Computed values

According to HSE06 on r2SCAN+rVV10 geometries, a free-standing (100) film of 6 cation layers cut from brookite (Pbca) TiO2 (indexed on a 9.2 × 5.4 × 5.1 Å cell, with 3 H2O taken up on each face per 28 Å² cell) (remark: not checked against measurements; these methods wrongly put other TiO2 phases below rutile) has a ΔE vs. bulk rutile (P42/mnm) + free H₂O at 0 K of -162.0 meV per cation and a bulk transformation energy from rutile (P42/mnm) to the polymorph from which the slab was cut of -41.7 meV per cation.